Computed values

Crystal & Space group & Case & Functional & Remark & Result \\
\hline
rhombohedral Ta$_{12}$Cr & R$\bar{3}$m & (10$\bar{1}$1) surface plane, 13.8 Å slab & DFT (PBEsol) & - & γ$_{surf}$ 2.65 J/m² \\
tetragonal Hf$_{2}$RhAu$_{3}$ & P4mm & Zr$_{\mathrm{Hf}}$ (next to 6 Au and 4 Rh), substituted fraction x = 1/8 & DFT (r2SCAN) & - & density of states within about 0.4 eV of the Fermi energy 0.415 states/eV per atom \\
rhombohedral La$_{3}$Ag$_{2}$Al$_{7}$ & R$\bar{3}$m & neutral Al$_{\mathrm{Ag}}$, 48-atom host supercell & DFT (PBEsol) & - & density of states within about 0.4 eV of the Fermi energy 0.404 states/eV per atom \\
tetragonal LaAgCuGe$_{2}$ & I$\bar{4}$m2 & - & DFT (r2SCAN) & - & ΔH$_{f}$ -0.52 eV per atom \\
orthorhombic Nb$_{13}$Rh$_{3}$ & Amm2 & Pt$_{\mathrm{Rh}}$ (next to 11 Nb and 3 Rh), substituted fraction x = 1/6 & hybrid DFT (HSE06) & - & substitution energy -0.29 eV \\
Ta10CoIr & C2/m & - & DFT (LDA) & - & calculated energy gap 0.00 eV \\
orthorhombic Y$_{2}$ScRh$_{3}$ & Cmmm & (010) surface plane, 14.1 Å slab & DFT (r2SCAN) & - & calculated energy gap 0.00 eV \\
rhombohedral V$_{2}$Co$_{3}$NiSi$_{6}$ & R3m & neutral vanadium-on-silicon antisite (site 6 of 6), relative to the pure elements, supercell of 36 atoms & hybrid DFT (HSE06) & doubtful: it includes the strain energy of another functional's geometry & E$_{form}$ 2.25 eV \\
Co5Ni7B4 & P1 & - & DFT (PBEsol) & - & total magnetic moment per atom 0.39 μ_B/atom \\
tetragonal Sc$_{5}$As$_{4}$Se & I4/m & (110) surface plane, 18.1 Å slab & DFT (PBEsol) & - & workfunction 3.90 eV \\
rhombohedral La$_{2}$PtSe & R$\bar{3}$m & (10$\bar{1}$0) surface plane, 12.0 Å slab & HSE03 & - & calculated energy gap 0.00 eV \\
orthorhombic CoSi & Pnma & (100) surface plane, 10.6 Å slab & DFT (PBEsol) & - & density of states within about 0.2 eV of the Fermi energy 0.680 states/eV per atom; spin polarization P close to the Fermi level -17.14 %; max. atomic spin moment m$_{s}$ 0.692 μB \\